Computed values

When interstitial H in amorphous InGaZnO4 of low density (5.53 g/cm³) (168-atom sample no. 5) is calculated with HSE06 (relaxed in HSE06) (remark: a learned potential made the glass; the activation energy is too high, to judge by measurements), the long-range migration barrier from the deepest site (charge +1) is 1.54 eV.
When a-In2O3 with interstitial H (S4 (180-atom structural model)) is calculated with HSE06 hybrid DFT (remark: a learned potential made the glass; the activation energy is too high, to judge by measurements), the long-range migration barrier from the deepest site (charge +1) is 1.38 eV.
We ran HSE06 (relaxed in HSE06) on O-site vacancy in amorphous quaternary In–Ga–Zn–O, In:Ga:Zn = 4:2:3 (S4 (168-atom structural model)) (remark: a learned potential made the glass; not checked against measurements) and found that its long-range migration barrier from the deepest site (charge +2) is 1.31 eV.
When interstitial H in amorphous Ga-Zn oxide (Ga:Zn = 1:5) (mean over samples) is calculated with r2SCAN meta-GGA (remark: a learned potential made the glass; the activation energy is too high, to judge by measurements), the long-range migration barrier from the deepest site (charge +1) is 1.22 eV.
We ran HISS on an O vacancy in amorphous In-Zn oxide (In:Zn = 1:1) (162-atom sample no. 5) (remark: a learned potential made the glass; not checked against measurements; the highest saddle's energy is only estimated; corrected for the glass's own relaxation) and found that its long-range migration barrier from the deepest site (charge +2) is 1.31 eV.
When interstitial H in amorphous Ga-Zn oxide (Ga:Zn = 1:1) (162-atom sample no. 6) is calculated with HISS (remark: a learned potential made the glass; the activation energy is too high, to judge by measurements), the long-range migration barrier from the deepest site (charge +1) is 1.48 eV.
When O-site vacancy in amorphous quaternary In–Ga–Zn–O, In:Ga:Zn = 3:2:1 (S5 (174-atom structural model)) is calculated with HSE06 hybrid DFT (remark: a learned potential made the glass; not checked against measurements), the long-range migration barrier from the deepest site (charge +2) is 1.28 eV.
When interstitial hydrogen in amorphous indium gallium zinc oxide (In:Ga:Zn = 1:4:1) (S1 (174-atom structural model)) is calculated with r2SCAN meta-GGA (remark: a learned potential made the glass; the activation energy is too high, to judge by measurements), the long-range migration barrier from the deepest site (charge +1) is 1.24 eV.
We ran r2SCAN meta-GGA on an O vacancy in amorphous In-Ga-Zn oxide (In:Ga:Zn = 1:3:2) (168-atom sample no. 6) (remark: a learned potential made the glass; not checked against measurements) and found that its long-range migration barrier from the deepest site (charge +2) is 1.70 eV.
We ran r2SCAN meta-GGA on an O vacancy in amorphous In-Ga-Zn oxide (In:Ga:Zn = 3:1:1) (168-atom sample no. 4) (remark: a learned potential made the glass; not checked against measurements; the highest saddle's energy is only estimated) and found that its long-range migration barrier from the deepest site (charge +2) is 1.33 eV.
When interstitial hydrogen in amorphous indium gallium zinc oxide (In:Ga:Zn = 1:1:4) (S6 (156-atom structural model)) is calculated with HSE06 (relaxed in HSE06) (remark: a learned potential made the glass; the activation energy is too high, to judge by measurements), the long-range migration barrier from the deepest site (charge +1) is 1.25 eV.
We ran r2SCAN meta-GGA on O-site vacancy in amorphous quaternary In–Ga–Zn–O, In:Ga:Zn = 3:1:2 (S1 (168-atom structural model)) (remark: a learned potential made the glass; not checked against measurements; corrected for the glass's own relaxation) and found that its long-range migration barrier from the deepest site (charge +2) is 1.42 eV.
We ran DD-PBE0 on oxygen vacancy in amorphous indium–zinc oxide (In:Zn atomic ratio 1:2) (S2 (156-atom structural model)) (remark: a learned potential made the glass; not checked against measurements; corrected for the glass's own relaxation) and found that its long-range migration barrier from the deepest site (charge +2) is 1.16 eV.
When missing oxygen atom in the amorphous Ga2O3 network (mean across samples) is calculated with r2SCAN meta-GGA (remark: a learned potential made the glass; not checked against measurements), the long-range migration barrier from the deepest site (charge +2) is 1.70 eV.